Formula & Symmetry & Theory & Formation energy per atom [eV per atom] \\
\hline
InGaNSb & R3m & PW91 & 0.06 \\